Simulation summary

Q: What does PBEsol give for MgZn2O3(11-20) surface (P-3m1) (9.0 Å thick film)?
A: The electron affinity is 4.24 eV.

Q: What does r2SCAN+SOC give for a Sn_{In} center in Sc2InSe (R-3m) (site fraction 1/7) (remark: doubtful: it includes the strain energy of another functional's geometry)?
A: The substitutional energy is -0.43 eV.

Task: estimate the PBEsol result for a Ta_{Nb} center in Ti2NbZn (P4/mmm) (site fraction 1/8).
Answer: substitutional energy 0.12 eV

Task: estimate the TASK result for Ag4Hg2SiGeSe4Te4 (C2).
Answer: calculated band gap 0.88 eV

Q: What does WC give for In3Al2P4As (C2) (remark: doubtful: it includes the strain energy of another functional's geometry)?
A: The enthalpy of formation is -0.36 eV/atom.

Q: What does r2SCAN give for VMoRu(101) surface (P4/nmm) (11.5 Å thick film)?
A: The average distance from each atom to its closest neighbor is 2.492 Å, the extent of the slab's atomic coordinates along the surface normal is 10.46 Å and the shortest interatomic contact is 2.284 Å.

Task: estimate the r2SCAN result for a Cu_{Mg} center in MgGa2Se2Te2 (P1) (site fraction 1/5).
Answer: unit-cell parameter a 5.925 Å, b lattice parameter 5.969 Å, c lattice constant 6.927 Å, mean distance between the dopant and its 4 nearest neighbours 2.511 Å and change in average atomic volume -1.895 %

Q: What does HSE12s give for Ba4PtAg2(110) surface (C2/m) (9.0 Å thick film)?
A: The work function φ is 2.38 eV.

Q: What does optB88-vdW give for Sn3GeS4Se4 (Pm) (remark: doubtful: it includes the strain energy of another functional's geometry)?
A: The enthalpy of formation is -0.29 eV/atom.

Task: estimate the LDA result for a 2D slab of Zr3S5Te (P31m) (2-layer).
Answer: electron affinity 5.41 eV

Task: estimate the HSE06 result for a Te_{Se} center in orthorhombic perovskite CuSeO3 (with 25% tellurium) (remark: doubtful).
Answer: calculated largest eigenvalue gap in the neighborhood of the Fermi level 2.902 eV
In the lab, undoped CuSeO3 (phase not stated) shows a band gap of 3.9 eV.

Q: What does r2SCAN give for the (100) surface of BaCuPS4 (I-4) (6.8 Å film)?
A: The specific surface energy is 0.18 J/m².

Task: estimate the HSEsol result for Hg2Zn3Te5(010) surface (Cm) (8.8 Å thick film).
Answer: ionization potential 5.62 eV

Task: estimate the vdW-DF2 result for Mn2Co3Si (Cmmm).
Answer: net magnetic moment μ 1.50 Bohr magnetons per atom

Task: estimate the PBEsol result for alpha-LiIO3(10-10) surface (9.4 Å thick film).
Answer: ionization potential 6.52 eV

Q: What does MACE-MPA-0 (machine-learned potential) give for a neutral Cu vacancy (site 1 of 4) in Cu9Al2Ge (P4/mmm) (48-atom cell, from the pure elements)?
A: The ΔE_f is 0.37 eV.